Relaxed structures from a DFT study of these cases:
- Fe on Ga's site with added H near the interface of amorphous SiO2 on amorphous InGaZnO4 (model 2)
- Fe on Ga's site near the interface of amorphous SiO2 on amorphous InGaZnO4 (model 2)

They can include metastable forms and reference structures, such as a clean host or a free molecule. Learned potentials proposed many of the starting structures, and made any amorphous part.

A periodic cell (FeGa19In20O150Si35Zn20, charge +1, net moment 4 μB), relaxed in r2SCAN:
245
Lattice="11 0 0 0 11 0 0 0 26.7144" pbc="T T T"
In 8.246 5.677 0.042
O 1.288 6.967 0.093
In 10.961 9.124 0.117
Zn 8.938 1.151 0.236
O 6.932 1.373 0.182
O 3.551 9.131 0.151
Zn 10.642 3.435 0.599
O 7.2 3.878 0.567
O 6.62 6.863 0.722
O 6.793 9.449 0.904
O 9.702 10.588 1.027
Zn 5.856 0.104 1.055
Ga 2.528 10.573 1.124
Zn 2.754 7.689 1.247
O 9.853 7.877 1.401
Zn 2.289 2.633 1.712
Zn 10.984 6.307 1.667
O 9.466 2.395 1.791
O 3.886 6.294 1.763
O 1.492 9.162 1.821
O 4.185 0.061 1.865
O 0.905 4.175 1.954
O 9.088 5.389 2.05
O 1.56 0.902 2.118
In 8.504 9.255 2.271
Zn 10.474 0.771 2.503
In 5.691 6.703 2.615
In 7.899 3.471 2.671
O 3.37 3.384 3.057
O 1.206 6.766 3.152
In 2.788 5.355 3.302
O 6.552 2.063 3.409
O 7.453 7.719 3.375
Ga 4.501 10.263 3.548
O 6.774 5.14 3.625
O 8.899 10.841 3.586
Ga 8.522 6.111 3.708
Ga 1.541 8.541 3.652
O 3.46 8.747 3.743
In 0.127 3.626 3.823
O 6.314 10.236 3.767
Zn 4.747 2.451 4.011
Zn 1.879 0.755 4.159
O 0.192 1.652 4.29
O 9.224 4.09 4.388
O 4.416 6.306 4.449
O 3.779 0.669 4.504
Ga 7.301 0.718 4.475
O 0.858 9.982 4.618
Zn 6.857 8.751 5.107
Zn 10.05 0.114 5.202
O 1.552 4.66 5.151
O 9.389 6.758 5.213
Ga 5.766 5.233 5.352
Ga 3.713 7.772 5.521
O 4.617 3.719 5.62
O 1.771 7.79 5.631
O 8.609 1.373 5.668
O 6.604 6.88 6.009
O 4.968 9.115 5.993
O 6.139 1.032 6.222
Ga 2.817 3.668 6.205
In 0.294 6.338 6.238
O 8.231 9.61 6.201
O 7.21 4.425 6.361
O 2.551 1.838 6.507
In 9.121 3.227 6.467
Ga 1.065 9.485 6.496
In 4.251 0.191 6.559
Ga 8.201 6.07 6.657
O 0.006 10.992 6.937
Zn 6.233 2.83 7.146
O 4.007 6.718 7.079
Zn 7.806 0.387 7.336
O 9.759 5.182 7.26
O 2.646 9.982 7.323
Ga 0.981 1.431 7.485
O 10.954 2.929 7.465
Zn 5.644 7.763 7.508
O 10.821 8.342 7.479
Ga 8.986 8.789 7.644
O 2.643 4.183 7.953
O 7.971 2.283 8.116
O 8.144 7.173 8.216
O 1.118 6.201 8.29
Ga 3.008 5.999 8.419
O 5.2 3.487 8.605
O 4.465 0.713 8.688
Zn 0.198 4.451 8.692
Zn 3.354 2.517 8.794
O 8.322 10.048 8.851
O 5.439 8.794 9.053
O 1.683 1.45 9.206
In 3.555 9.739 9.196
Ga 0.646 7.871 9.271
O 7.235 4.673 9.648
O 2.595 7.838 9.628
Ga 8.673 6.085 9.747
Ga 8.395 2.919 9.8
O 4.17 5.767 9.877
O 0.485 9.648 10.046
Zn 9.782 10.63 10.035
Fe 5.515 4.396 10.071
O 9.632 4.428 10.112
O 9.771 1.599 10.229
O 10.206 7.194 10.174
In 6.97 8.948 10.418
Ga 0.532 2.021 10.512
In 5.112 1.175 10.659
O 4.05 2.996 10.731
O 1.09 3.804 10.802
O 7.16 2.171 11.065
O 7.823 7.09 11.103
O 3.525 10.663 11.119
Ga 3.685 7.115 11.174
O 6.097 10.562 11.505
Ga 2.758 3.965 11.618
O 8.723 9.767 11.55
In 1.559 10.158 11.751
Zn 10.597 4.704 11.879
O 5.7 4.759 11.882
O 5.29 7.883 11.905
O 0.876 1.136 12.078
O 2.904 5.729 12.245
In 9.642 7.958 12.19
O 2.709 8.323 12.326
In 7.713 0.492 12.394
Zn 6.802 3.391 12.717
O 10.779 6.337 12.789
In 6.686 6.413 12.761
In 4.37 9.62 12.895
Zn 1.443 7.084 13.201
O 0.288 9.089 13.293
O 2.669 3.366 13.35
O 6.132 1.783 13.477
O 8.05 4.721 13.458
O 10.354 3.524 13.577
O 9.045 0.829 13.823
O 8.167 7.574 13.794
O 2.404 10.552 13.805
In 0.945 2.129 13.863
In 3.467 5.065 14.234
O 5.511 10.458 14.349
O 5.28 6.197 14.414
Si 9.157 4.126 14.53
Si 1.112 9.875 14.487
Si 5.569 0.997 14.802
O 0.155 0.083 15.029
Si 9.511 0.036 15.123
O 2.159 6.489 15.063
O 4.121 1.592 15.242
O 8.891 9.564 15.239
Si 8.161 8.139 15.313
O 8.283 3.051 15.377
O 4.017 8.225 15.571
O 1.607 2.571 15.694
O 9.791 5.067 15.711
Si 5.293 7.228 15.699
O 1.434 8.91 15.734
O 6.601 8.13 15.773
Si 2.514 7.756 16.032
O 6.568 1.223 16.07
Si 3.121 2.464 16.137
O 3.839 4.028 16.16
O 9.156 0.818 16.48
Si 7.974 1.913 16.478
O 8.914 7.323 16.471
Si 9.361 5.889 17.048
O 5.074 6.248 16.97
Si 4.622 4.771 17.433
O 2.55 7.506 17.611
O 3.101 1.98 17.661
O 5.886 3.897 17.84
O 8.157 5.161 17.856
O 8.005 2.51 17.975
O 10.516 6.161 18.151
O 0.699 0.804 18.42
Si 7.374 3.895 18.486
O 3.616 4.84 18.668
Si 1.973 1.789 18.793
Si 2.555 7.919 19.177
O 1.358 3.199 19.281
O 9.834 9.789 19.279
O 2.956 9.463 19.424
Si 10.822 0.065 19.582
Si 10.825 6.551 19.702
O 1.104 7.529 19.746
O 2.863 1.091 19.956
O 3.623 7.056 20.014
O 7.332 3.906 20.097
Si 3.764 5.464 20.165
O 9.894 1.141 20.389
O 9.671 7.431 20.442
O 0.085 5.16 20.514
Si 2.538 10.608 20.502
Si 9.277 8.992 20.625
O 0.941 10.516 20.633
Si 1.22 4.009 20.674
O 5.211 5.237 20.775
O 2.613 4.761 21.046
O 7.69 9.035 21.007
Si 6.476 4.453 21.361
Si 9.373 0.587 21.829
O 0.951 2.895 21.819
O 9.812 9.977 21.864
O 3.203 10.474 21.94
O 7.752 0.52 21.957
O 7.36 5.483 22.206
O 5.897 3.247 22.274
Si 7.237 9.986 22.27
O 5.649 9.829 22.362
O 10.011 1.525 22.978
Si 4.387 10.588 23.003
Si 0.433 2.275 23.205
O 4.874 1.08 23.375
O 9.601 4.959 23.436
O 8.827 7.373 23.398
Si 8.239 5.858 23.5
Si 5.315 2.604 23.617
O 7.839 9.695 23.763
O 1.356 1.21 24.038
O 3.95 3.323 24.197
O 0.459 3.477 24.282
O 3.83 9.885 24.342
O 0.902 6.01 24.402
Si 8.868 8.625 24.423
Si 10.743 4.884 24.545
O 6.443 2.771 24.786
O 7.467 5.588 24.867
O 10.302 9.139 24.89
O 3.142 7.349 24.952
O 5.566 8.327 25.442
Si 3.985 8.676 25.38
Si 2.037 6.305 25.515
Si 1.16 1.244 25.658
Si 3.451 3.457 25.723
O 8.156 8.102 25.826
O 2.769 4.898 25.955
O 10.166 4.903 26.094
O 10.73 1.792 26.19
O 2.339 2.328 26.268
O 1.49 10.785 26.279
Si 6.33 2.83 26.404
Si 6.714 8.224 26.548
O 4.725 3.096 26.702

A periodic cell (FeGa19In20O150Si35Zn20, charge +2, net moment 3 μB), relaxed in r2SCAN:
245
Lattice="11 0 0 0 11 0 0 0 26.7144" pbc="T T T"
O 4.732 3.106 0
In 8.252 5.669 0.026
O 1.292 6.967 0.103
In 10.964 9.134 0.117
Zn 8.951 1.17 0.234
O 6.942 1.379 0.198
O 3.579 9.146 0.154
Zn 10.671 3.448 0.591
O 7.215 3.876 0.575
O 6.631 6.855 0.722
O 6.791 9.441 0.903
Zn 5.843 0.088 1.007
O 9.704 10.602 1.027
Ga 2.539 10.576 1.121
Zn 2.774 7.696 1.224
O 9.874 7.904 1.432
Zn 2.322 2.627 1.706
Zn 10.995 6.327 1.666
O 9.505 2.415 1.81
O 3.887 6.297 1.764
O 1.515 9.16 1.826
O 4.193 0.081 1.867
O 0.943 4.178 1.955
O 1.568 0.903 2.126
O 9.107 5.398 2.051
In 8.504 9.274 2.263
Zn 10.49 0.772 2.496
In 5.697 6.702 2.605
In 7.918 3.482 2.67
O 3.371 3.372 3.088
O 1.196 6.76 3.187
In 2.782 5.349 3.286
O 6.577 2.085 3.439
O 7.457 7.733 3.37
Ga 4.513 10.275 3.541
O 6.795 5.151 3.624
Ga 1.559 8.539 3.646
O 8.913 10.856 3.588
Ga 8.533 6.142 3.688
In 0.131 3.605 3.793
O 3.48 8.752 3.756
O 6.323 10.247 3.78
Zn 4.765 2.445 4.012
Zn 1.89 0.741 4.146
O 0.214 1.647 4.324
O 9.246 4.079 4.402
O 4.422 6.292 4.448
O 3.784 0.666 4.523
Ga 7.328 0.721 4.469
O 0.876 9.969 4.628
Zn 6.865 8.754 5.098
Zn 10.07 0.111 5.202
O 1.556 4.642 5.165
O 9.403 6.752 5.21
Ga 5.788 5.237 5.338
Ga 3.737 7.766 5.514
O 4.655 3.709 5.646
O 8.622 1.363 5.694
O 1.798 7.779 5.652
O 6.625 6.878 5.999
O 4.989 9.104 6.013
O 6.144 1.03 6.24
Ga 2.843 3.669 6.196
In 0.313 6.317 6.196
O 8.245 9.618 6.185
O 7.227 4.424 6.366
In 9.137 3.227 6.46
Ga 1.089 9.469 6.5
In 4.268 0.163 6.565
O 2.576 1.848 6.566
Ga 8.22 6.07 6.643
O 0.023 10.975 6.947
Zn 6.217 2.847 7.107
O 4.041 6.708 7.079
Zn 7.796 0.383 7.326
O 9.777 5.179 7.266
O 2.661 9.963 7.352
Ga 0.984 1.419 7.496
Zn 5.679 7.75 7.509
O 10.84 8.33 7.486
O 10.922 2.896 7.559
Ga 9.014 8.806 7.613
O 2.72 4.187 7.956
O 7.955 2.301 8.125
O 8.168 7.201 8.19
O 1.123 6.174 8.279
Ga 3.012 6.007 8.388
O 4.477 0.687 8.706
O 5.249 3.375 8.683
Zn 0.154 4.463 8.707
Zn 3.353 2.474 8.756
O 8.339 10.046 8.843
O 5.443 8.762 9.065
O 1.706 1.413 9.218
In 3.574 9.72 9.213
Ga 0.645 7.816 9.261
O 6.908 5.065 9.486
O 2.653 7.733 9.633
Ga 8.637 6.146 9.732
Ga 8.483 2.73 9.812
O 4.246 5.735 9.864
Fe 5.452 4.444 10.046
Zn 9.816 10.54 10.037
O 9.389 4.401 10.139
O 0.528 9.575 10.056
O 9.825 1.504 10.239
O 10.222 7.124 10.181
In 6.978 8.976 10.405
Ga 0.566 1.996 10.511
In 5.091 1.213 10.663
O 4.013 3.065 10.725
O 0.991 3.827 10.748
O 7.171 2.195 11.057
O 7.826 7.124 11.116
O 3.522 10.653 11.131
Ga 3.685 7.133 11.211
O 6.091 10.588 11.476
Ga 2.666 3.975 11.6
O 8.726 9.763 11.557
O 5.73 4.756 11.829
In 1.557 10.157 11.772
Zn 10.485 4.697 11.875
O 5.28 7.892 11.919
O 0.904 1.146 12.088
O 2.904 5.724 12.21
In 9.634 7.952 12.21
O 2.692 8.32 12.339
In 7.677 0.466 12.433
Zn 6.825 3.398 12.709
O 10.766 6.321 12.782
In 6.677 6.427 12.763
In 4.345 9.62 12.929
Zn 1.418 7.083 13.214
O 2.581 3.387 13.326
O 0.277 9.085 13.298
O 8.036 4.742 13.448
O 6.102 1.809 13.453
O 10.313 3.528 13.57
O 9.048 0.841 13.809
O 8.164 7.57 13.797
O 2.396 10.535 13.823
In 0.89 2.13 13.886
In 3.427 5.048 14.239
O 5.537 10.484 14.32
O 5.249 6.181 14.386
Si 9.132 4.146 14.537
Si 1.096 9.869 14.502
Si 5.551 1.024 14.79
O 0.138 0.083 15.027
Si 9.491 0.043 15.121
O 2.135 6.485 15.056
O 4.091 1.596 15.213
O 8.856 9.578 15.22
Si 8.141 8.145 15.315
O 8.255 3.066 15.367
O 3.993 8.22 15.529
O 1.59 2.582 15.696
O 9.769 5.09 15.705
Si 5.268 7.217 15.673
O 6.572 8.124 15.739
O 1.407 8.898 15.742
Si 2.499 7.752 16.031
O 6.545 1.252 16.056
Si 3.103 2.458 16.14
O 3.824 4.021 16.153
O 9.132 0.833 16.468
Si 7.953 1.931 16.477
O 8.893 7.342 16.478
O 5.049 6.243 16.943
Si 9.345 5.907 17.055
Si 4.608 4.769 17.43
O 2.562 7.508 17.605
O 3.094 1.962 17.655
O 5.878 3.904 17.83
O 8.14 5.173 17.852
O 7.997 2.524 17.97
O 10.506 6.171 18.147
O 0.695 0.799 18.424
Si 7.362 3.907 18.489
O 3.607 4.843 18.665
Si 1.97 1.782 18.798
Si 2.558 7.92 19.177
O 1.363 3.197 19.279
O 9.833 9.788 19.285
O 2.957 9.463 19.42
Si 10.822 0.062 19.591
Si 10.823 6.551 19.703
O 1.105 7.526 19.734
O 2.866 1.088 19.958
O 3.626 7.056 20.01
O 7.328 3.911 20.095
Si 3.761 5.464 20.167
O 9.898 1.14 20.398
O 9.674 7.43 20.448
O 0.083 5.156 20.504
Si 2.542 10.605 20.505
Si 9.278 8.991 20.633
O 0.945 10.512 20.638
Si 1.219 4.008 20.671
O 5.208 5.233 20.772
O 2.609 4.763 21.045
O 7.693 9.033 21.017
Si 6.476 4.459 21.363
Si 9.377 0.585 21.84
O 0.951 2.895 21.818
O 9.816 9.975 21.873
O 3.208 10.47 21.941
O 7.757 0.519 21.971
O 7.365 5.494 22.198
O 5.908 3.255 22.283
Si 7.242 9.985 22.279
O 5.653 9.829 22.37
O 10.019 1.522 22.988
Si 4.392 10.592 23.003
Si 0.44 2.276 23.206
O 4.875 1.085 23.374
O 9.603 4.956 23.435
O 8.841 7.372 23.403
Si 8.244 5.859 23.494
Si 5.322 2.606 23.62
O 7.841 9.69 23.774
O 1.367 1.215 24.042
O 3.96 3.329 24.204
O 0.468 3.479 24.285
O 3.838 9.894 24.348
O 0.906 6.015 24.405
Si 8.877 8.624 24.425
Si 10.749 4.886 24.54
O 6.448 2.766 24.795
O 7.466 5.587 24.858
O 10.309 9.143 24.895
O 3.142 7.357 24.967
O 5.575 8.318 25.438
Si 3.996 8.681 25.377
Si 2.039 6.307 25.517
Si 1.17 1.249 25.659
Si 3.461 3.463 25.727
O 8.171 8.093 25.835
O 2.771 4.901 25.962
O 10.175 4.908 26.094
O 10.743 1.799 26.199
O 2.352 2.328 26.279
O 1.494 10.789 26.286
Si 6.336 2.833 26.411
Si 6.723 8.215 26.544

A periodic cell (FeGa19In20O150Si35Zn20, charge +2, net moment 1 μB), relaxed in r2SCAN:
245
Lattice="11 0 0 0 11 0 0 0 26.7144" pbc="T T T"
In 8.267 5.666 0.032
O 1.305 6.959 0.094
O 3.582 9.139 0.14
In 10.975 9.122 0.104
Zn 8.956 1.156 0.229
O 6.949 1.373 0.191
Zn 10.672 3.436 0.585
O 7.217 3.874 0.573
O 6.648 6.855 0.723
O 6.798 9.437 0.904
Zn 5.852 0.087 1.012
O 9.715 10.588 1.019
Ga 2.547 10.567 1.112
Zn 2.788 7.686 1.217
O 9.879 7.883 1.407
Zn 2.323 2.622 1.702
Zn 0.008 6.314 1.662
O 9.503 2.403 1.802
O 3.903 6.29 1.763
O 1.524 9.15 1.815
O 4.2 0.068 1.865
O 0.942 4.171 1.947
O 1.574 0.895 2.113
O 9.114 5.388 2.053
In 8.518 9.254 2.256
Zn 10.494 0.763 2.488
In 5.712 6.696 2.609
In 7.92 3.472 2.667
O 3.374 3.364 3.085
O 1.211 6.752 3.177
In 2.797 5.343 3.287
O 6.575 2.072 3.43
O 7.472 7.722 3.376
Ga 4.516 10.267 3.543
O 6.801 5.14 3.631
Ga 1.576 8.531 3.637
O 8.916 10.839 3.58
Ga 8.543 6.123 3.699
O 3.494 8.738 3.749
In 0.135 3.605 3.791
O 6.324 10.234 3.792
Zn 4.765 2.437 4.015
Zn 1.892 0.73 4.132
O 0.218 1.641 4.308
O 9.248 4.078 4.398
O 4.436 6.284 4.447
O 3.784 0.659 4.523
Ga 7.328 0.711 4.462
O 0.89 9.96 4.616
Zn 6.869 8.746 5.11
Zn 10.072 0.112 5.187
O 1.558 4.634 5.16
O 9.418 6.749 5.214
Ga 5.794 5.232 5.353
Ga 3.745 7.748 5.519
O 4.644 3.704 5.649
O 1.813 7.774 5.644
O 8.62 1.363 5.676
O 6.643 6.874 6.006
O 4.983 9.088 6.025
O 6.134 1.024 6.248
Ga 2.833 3.649 6.193
In 0.329 6.327 6.211
O 8.238 9.623 6.206
O 7.236 4.425 6.377
In 9.134 3.225 6.457
Ga 1.105 9.46 6.49
In 4.259 0.157 6.572
O 2.567 1.829 6.576
Ga 8.245 6.068 6.651
O 0.012 10.95 6.924
Zn 6.2 2.842 7.12
O 4.053 6.66 7.072
Zn 7.796 0.381 7.318
O 9.811 5.168 7.272
O 2.654 9.971 7.367
Ga 0.973 1.378 7.5
Zn 5.677 7.716 7.512
O 10.862 8.324 7.488
O 10.9 2.848 7.562
Ga 9.052 8.823 7.617
O 2.608 4.16 7.956
O 7.943 2.293 8.097
O 8.208 7.209 8.19
O 1.173 6.21 8.286
Ga 3.058 5.967 8.416
O 5.162 3.492 8.604
Zn 0.358 4.417 8.61
O 4.429 0.697 8.723
Zn 3.313 2.462 8.761
O 8.378 10.042 8.863
O 5.449 8.736 9.06
O 1.63 1.401 9.246
In 3.604 9.726 9.232
Ga 0.664 7.843 9.278
O 6.821 5.191 9.491
Ga 8.66 6.161 9.729
O 2.639 7.821 9.653
Ga 8.375 2.808 9.787
O 4.159 5.676 9.917
Fe 5.501 4.319 10.101
O 0.446 9.603 10.084
O 9.286 4.424 10.19
O 10.268 7.093 10.211
Zn 9.739 10.603 10.163
O 9.674 1.576 10.345
In 7.021 8.996 10.335
Ga 0.461 2.007 10.512
In 5.043 1.239 10.698
O 6.71 2.789 10.707
O 3.958 3.047 10.69
O 0.946 3.834 10.718
O 7.832 7.147 11.102
Ga 3.688 7.103 11.179
O 3.594 10.61 11.217
O 6.33 10.776 11.224
Ga 2.645 4.007 11.54
O 8.719 9.693 11.648
In 1.56 10.15 11.74
Zn 10.43 4.697 11.848
O 5.612 4.819 11.918
O 5.25 7.945 11.95
O 0.878 1.13 12.07
O 2.84 5.734 12.222
In 9.659 7.91 12.217
O 2.63 8.275 12.342
Zn 6.804 3.451 12.67
In 6.67 6.447 12.723
In 7.514 0.007 12.833
O 10.729 6.274 12.848
In 4.218 9.505 13.065
Zn 1.419 6.98 13.202
O 2.622 3.365 13.269
O 0.247 9.12 13.269
O 6.14 1.838 13.4
O 8.056 4.742 13.439
O 10.321 3.505 13.56
In 0.923 2.154 13.842
O 8.129 7.601 13.805
O 9.007 0.799 13.87
O 2.402 10.506 13.851
In 3.517 5.015 14.164
O 5.691 10.522 14.152
O 5.289 6.195 14.387
Si 9.15 4.141 14.522
Si 1.074 9.837 14.487
Si 5.595 1.07 14.741
O 0.155 0.057 15.063
O 2.205 6.421 15.051
Si 9.52 0.032 15.179
O 4.115 1.529 15.183
Si 8.131 8.135 15.335
O 8.837 9.579 15.266
O 8.282 3.07 15.38
O 3.997 8.243 15.461
O 1.63 2.553 15.658
O 9.796 5.082 15.692
Si 5.274 7.226 15.664
O 1.382 8.821 15.692
O 6.562 8.155 15.773
O 6.582 1.238 16.011
Si 2.51 7.715 15.994
Si 3.138 2.433 16.108
O 3.886 3.978 16.109
O 9.161 0.835 16.518
Si 7.981 1.932 16.48
O 8.881 7.315 16.481
O 5.019 6.254 16.925
Si 9.375 5.887 17.046
Si 4.618 4.762 17.401
O 3.123 1.944 17.625
O 2.605 7.529 17.573
O 5.904 3.935 17.823
O 8.191 5.146 17.864
O 7.975 2.502 17.979
O 10.545 6.176 18.12
O 0.727 0.781 18.397
Si 7.38 3.902 18.497
O 3.606 4.821 18.628
Si 1.999 1.766 18.773
Si 2.594 7.915 19.151
O 1.385 3.177 19.256
O 9.86 9.776 19.263
O 2.998 9.454 19.411
Si 10.851 0.049 19.568
Si 10.857 6.545 19.68
O 1.142 7.516 19.707
O 2.897 1.077 19.932
O 3.66 7.037 19.971
O 7.352 3.899 20.102
Si 3.777 5.444 20.131
O 9.928 1.131 20.37
O 9.71 7.423 20.429
O 0.107 5.144 20.474
Si 2.572 10.598 20.489
Si 1.239 3.992 20.648
Si 9.305 8.982 20.614
O 0.975 10.5 20.613
O 5.224 5.206 20.732
O 2.628 4.75 21.017
O 7.719 9.021 20.996
Si 6.486 4.448 21.361
Si 9.399 0.579 21.811
O 0.972 2.887 21.801
O 9.842 9.97 21.848
O 7.779 0.511 21.933
O 3.229 10.475 21.93
O 7.357 5.491 22.203
O 5.911 3.247 22.278
O 5.674 9.824 22.343
Si 7.263 9.979 22.254
O 10.034 1.518 22.961
Si 4.416 10.583 22.991
Si 0.453 2.27 23.19
O 4.903 1.071 23.374
O 9.606 4.956 23.427
O 8.841 7.371 23.394
Si 8.246 5.859 23.494
Si 5.334 2.597 23.619
O 7.861 9.695 23.75
O 1.375 1.21 24.032
O 3.966 3.312 24.197
O 0.472 3.474 24.266
O 3.857 9.876 24.328
O 0.912 6.007 24.398
Si 8.885 8.624 24.414
Si 10.753 4.879 24.531
O 6.459 2.769 24.791
O 7.478 5.589 24.864
O 10.321 9.137 24.881
O 3.152 7.346 24.954
O 5.583 8.308 25.436
Si 4.006 8.669 25.367
Si 2.048 6.298 25.508
Si 1.175 1.241 25.65
Si 3.467 3.453 25.72
O 8.176 8.106 25.824
O 2.78 4.892 25.951
O 10.182 4.896 26.085
O 10.746 1.79 26.187
O 2.355 2.321 26.27
O 1.502 10.781 26.274
Si 6.344 2.83 26.408
Si 6.732 8.213 26.542
O 4.738 3.096 26.707

A periodic cell (FeGa19In20O150Si35Zn20, net moment 5 μB), relaxed in r2SCAN:
245
Lattice="11 0 0 0 11 0 0 0 26.7144" pbc="T T T"
In 8.246 5.692 0.056
O 1.285 6.965 0.081
O 3.519 9.112 0.144
In 10.966 9.107 0.11
Zn 8.936 1.13 0.243
O 6.934 1.373 0.199
Zn 10.629 3.421 0.604
O 7.191 3.886 0.564
O 6.615 6.88 0.719
O 6.805 9.468 0.903
O 9.711 10.569 1.023
Ga 2.52 10.562 1.133
Zn 5.911 0.142 1.202
Zn 2.737 7.675 1.265
O 9.826 7.843 1.355
Zn 2.273 2.614 1.737
Zn 10.97 6.285 1.655
O 9.452 2.377 1.785
O 3.884 6.28 1.756
O 1.467 9.154 1.818
O 4.178 0.03 1.871
O 0.89 4.153 1.959
O 1.557 0.886 2.13
O 9.078 5.374 2.051
In 8.506 9.231 2.266
Zn 10.472 0.755 2.51
In 5.685 6.689 2.615
In 7.887 3.453 2.664
O 3.382 3.381 3.043
O 1.205 6.753 3.108
In 2.784 5.345 3.306
O 6.532 2.026 3.356
O 7.452 7.696 3.371
O 6.759 5.116 3.618
Ga 4.483 10.229 3.557
O 8.882 10.826 3.569
Ga 8.513 6.077 3.726
Ga 1.51 8.524 3.655
O 3.428 8.724 3.729
O 6.306 10.231 3.707
In 0.117 3.621 3.841
Zn 4.741 2.433 4.016
Zn 1.864 0.766 4.215
O 0.164 1.642 4.273
O 9.204 4.095 4.381
O 4.405 6.294 4.444
O 3.777 0.651 4.494
Ga 7.277 0.708 4.478
O 0.825 9.974 4.609
O 1.547 4.655 5.142
Zn 6.861 8.743 5.091
Zn 10.014 0.086 5.201
O 9.374 6.745 5.219
Ga 5.749 5.211 5.346
Ga 3.687 7.772 5.516
O 8.606 1.389 5.635
O 4.607 3.696 5.616
O 1.733 7.759 5.588
O 4.979 9.104 5.928
O 6.589 6.863 5.991
O 6.145 1.01 6.183
Ga 2.804 3.647 6.205
O 8.251 9.618 6.158
In 0.267 6.322 6.251
O 2.477 1.82 6.417
O 7.168 4.407 6.376
In 4.242 0.157 6.536
In 9.103 3.232 6.471
Ga 1.033 9.475 6.485
Ga 8.165 6.066 6.683
O 10.986 10.996 6.933
O 3.982 6.739 7.067
Zn 6.211 2.811 7.191
Zn 7.815 0.407 7.324
O 9.715 5.186 7.277
O 2.642 9.888 7.254
O 10.979 2.988 7.412
Ga 0.948 1.452 7.467
Zn 5.645 7.742 7.497
O 10.804 8.332 7.468
Ga 8.969 8.804 7.63
O 2.769 4.194 7.942
O 8.018 2.285 8.108
O 8.118 7.214 8.201
O 1.096 6.161 8.276
Ga 2.994 6.028 8.425
O 4.39 0.558 8.597
Zn 0.128 4.461 8.732
O 5.315 3.007 8.845
O 8.304 10.074 8.821
Zn 3.31 2.545 8.877
O 5.427 8.748 9.042
O 1.645 1.481 9.182
In 3.532 9.695 9.171
Ga 0.613 7.869 9.266
O 7.268 4.751 9.565
O 2.547 7.812 9.6
Ga 8.63 6.088 9.75
Ga 8.381 2.995 9.793
O 4.209 5.833 9.845
O 0.445 9.648 10.033
Zn 9.752 10.656 10.026
Fe 5.492 4.448 10.131
O 9.764 1.616 10.206
O 9.651 4.439 10.151
O 10.178 7.192 10.163
In 5.244 1.315 10.382
In 6.935 8.962 10.423
Ga 0.513 2.037 10.524
O 3.921 2.932 10.818
O 1.061 3.813 10.839
O 7.211 2.262 11.105
O 7.819 7.112 11.128
O 3.49 10.665 11.052
Ga 3.69 7.135 11.165
O 6.079 10.681 11.38
O 8.685 9.784 11.54
Ga 2.712 3.949 11.678
In 1.552 10.179 11.716
Zn 10.577 4.715 11.919
O 5.3 7.939 11.88
O 0.865 1.153 12.088
O 5.619 4.777 12.076
O 2.889 5.748 12.22
In 9.629 7.981 12.186
O 2.711 8.339 12.303
In 7.688 0.535 12.378
Zn 6.793 3.431 12.777
In 6.684 6.443 12.783
O 10.771 6.366 12.803
In 4.371 9.722 12.785
Zn 1.461 7.082 13.179
O 0.288 9.12 13.266
O 2.639 3.433 13.435
O 6.213 1.797 13.534
O 8.08 4.753 13.513
O 10.354 3.504 13.609
O 9.017 0.774 13.839
O 8.151 7.624 13.821
O 2.417 10.573 13.784
In 0.964 2.13 13.888
In 3.588 5.12 14.174
O 5.524 10.461 14.292
O 5.312 6.32 14.461
Si 1.128 9.889 14.458
Si 9.168 4.114 14.564
Si 5.606 0.982 14.806
O 0.178 0.099 15.016
O 2.242 6.522 15.031
Si 9.536 0.024 15.136
O 4.166 1.597 15.253
O 8.979 9.535 15.328
O 8.275 3.047 15.412
Si 8.177 8.149 15.352
O 1.631 2.519 15.734
O 4.036 8.301 15.691
O 1.437 8.918 15.706
O 9.837 5.02 15.758
Si 5.316 7.312 15.768
O 6.631 8.206 15.859
Si 2.525 7.778 16.029
O 6.596 1.155 16.096
Si 3.16 2.483 16.129
O 3.875 4.053 16.139
O 9.198 0.825 16.492
Si 7.985 1.884 16.492
O 8.899 7.266 16.483
O 5.104 6.277 17.006
Si 9.39 5.859 17.073
Si 4.648 4.787 17.42
O 2.484 7.493 17.61
O 3.156 2.025 17.671
O 5.913 3.911 17.828
O 8.215 5.12 17.915
O 7.995 2.468 17.999
O 10.547 6.174 18.165
O 0.734 0.815 18.407
Si 7.386 3.866 18.501
O 3.641 4.832 18.66
Si 2.01 1.804 18.776
Si 2.552 7.915 19.168
O 1.375 3.201 19.285
O 9.861 9.797 19.265
O 2.955 9.461 19.406
Si 10.846 0.08 19.562
Si 10.84 6.552 19.718
O 1.123 7.524 19.796
O 2.891 1.092 19.942
O 3.646 7.061 19.983
O 7.318 3.869 20.113
Si 3.78 5.47 20.148
O 9.91 1.151 20.367
O 9.681 7.441 20.443
O 0.088 5.155 20.526
Si 2.554 10.611 20.484
Si 9.294 9.004 20.609
O 0.957 10.535 20.625
Si 1.236 4.013 20.674
O 5.218 5.244 20.781
O 2.623 4.779 21.034
O 7.705 9.052 20.987
Si 6.47 4.44 21.369
Si 9.385 0.599 21.807
O 0.98 2.9 21.824
O 9.825 9.991 21.848
O 7.764 0.532 21.935
O 3.22 10.465 21.921
O 7.362 5.463 22.214
O 5.878 3.243 22.285
Si 7.251 9.998 22.254
O 5.663 9.833 22.356
O 10.02 1.536 22.957
Si 4.392 10.577 22.998
Si 0.445 2.276 23.203
O 4.869 1.069 23.378
O 9.605 4.964 23.439
O 8.81 7.374 23.389
Si 8.239 5.854 23.505
Si 5.306 2.594 23.629
O 7.859 9.71 23.743
O 1.356 1.206 24.038
O 3.941 3.31 24.207
O 0.457 3.474 24.283
O 3.819 9.867 24.325
O 0.907 6.001 24.398
Si 8.866 8.626 24.415
Si 10.744 4.881 24.551
O 6.438 2.758 24.793
O 7.474 5.586 24.875
O 3.151 7.333 24.941
O 10.306 9.121 24.879
O 5.559 8.342 25.445
Si 3.974 8.67 25.381
Si 2.041 6.299 25.512
Si 1.156 1.238 25.661
Si 3.446 3.447 25.735
O 8.14 8.117 25.811
O 2.766 4.891 25.958
O 10.166 4.9 26.098
O 10.722 1.784 26.182
O 2.33 2.322 26.272
O 1.487 10.781 26.278
Si 6.328 2.824 26.414
Si 6.709 8.246 26.551
O 4.721 3.088 26.708
